## TiPtAl2 (No. 225)
LDA results
remark: doubtful: it includes the strain energy of another functional's geometry
heat of formation: -0.60 eV/atom

## Hf2S2SeTe (No. 156)
RPA@r2SCAN results
heat of formation: -1.48 eV/atom

## ScAg2GaS4 (No. 82)
MACE-MPA-0 (machine-learned potential) results
heat of formation: -0.81 eV/atom

## BeZnS2 (Pmc21)
GGA-PBEsol results
heat of formation: -0.95 eV/atom

## Ba4Co2Ag2CN (No. 139)
HSE results
heat of formation: 0.01 eV/atom

## ordered In0.8Al0.2Sb (No. 44)
BEEF-vdW results
heat of formation: -0.11 eV/atom

## Au2P2SeS3 (No. 8)
MS-B86bl results
remark: doubtful: it includes the strain energy of another functional's geometry
heat of formation: 0.00 eV/atom

## CaPdO3 (No. 182)
r2SCAN+D3(BJ) results
heat of formation: -1.66 eV/atom

## TiNiCu (No. 107)
HSE results
remark: doubtful: it includes the strain energy of another functional's geometry
heat of formation: -0.29 eV/atom

## HfMnCoGe (No. 216)
GAM results
heat of formation: -0.24 eV/atom

## Rb2LiIrI5Br (No. 8)
vdW-DF2 results
heat of formation: -1.23 eV/atom

## ScRhIr2 (P4/mmm)
HSE results
heat of formation: -0.73 eV/atom